Simulation summary

Within LDA, the (100) surface of orthorhombic LaAuZn<sub>2</sub>Si (No. 44) (12.7 Å slab) (remark: doubtful: it includes the strain energy of another functional's geometry) is found to have a surface energy of 1.41 J m⁻².
The (110) surface of Z-phase NbCrN (4.2 Å slab) was studied in mBEEF, where its work function φ equals 3.77 eV.